Crystal & Space group & Functional & Remark & Lowest zone-centre optic mode frequency (negative when imaginary) [cm⁻¹] \\
\hline
RhSeBr & P3m1, no. 156 & rev-vdW-DF2 & - & 127.6 \\
Na2Cd2PSb & R3m & DFT-PBEsol & - & 56.32 \\
ZrCo$_2$Ge$_3$ & I4/mmm, no. 139 & PET-OMat-S (machine-learned potential) & - & 64.52 \\
Pb$_2$SnZnTe$_4$ & Pm, no. 6 & PET-OMat-S (machine-learned potential) & - & 18.38 \\
TiRuCo2Si5 & P3m1 & PET-OMat-S (machine-learned potential) & - & -70.86 \\
In$_8$Ge$_3$ & C2/m, no. 12 & PET-OMAD-S (machine-learned potential) & doubtful: it relaxed to a cell whose proportions differ from the given one's by over 8% & 23.71 \\
Fe$_5$Pt$_2$ & C2/m, no. 12 & MACE-MPA-0 (machine-learned potential) & - & 86.10 \\
V$_{11}$Cr & Cmmm, no. 65 & PET-OMat-S (machine-learned potential) & - & 130.2 \\